{"compound": "tetragonal BaNb₄O₆(001)/cubic KBr(100) interface", "method": "r2SCAN+rVV10 with HSE06 band edges", "remark": "this method failed a lab check: a barrier's change between two metals on one substrate", "n-SBH [eV]": 1.86, "p-SBH [eV]": 3.65}
{"compound": "ScRh₃ on a Ga₂AsP(001) substrate", "method": "r2SCAN with HSE06 band edges", "remark": "this method failed its lab check", "n-SBH [eV]": 1.08, "p-SBH [eV]": 0.72}
{"compound": "N substituting for Si at the Y₃Si₅(0001)/Si(111) interface", "system": "1.3×10¹⁴ atoms/cm²", "method": "r²SCAN", "remark": "another sort of site lies lower; a lone dopant may differ; an idealized interface; this method failed its lab check", "barrier height for electrons (ΦB,n) [eV]": 0.10, "p-type SBH [eV]": 0.68}
{"compound": "Pt(111) on AlF₃(112̄0) (rhombohedral trifluoride type)", "method": "r2SCAN+rVV10 with HSE06 band edges", "n-SBH [eV]": 2.47}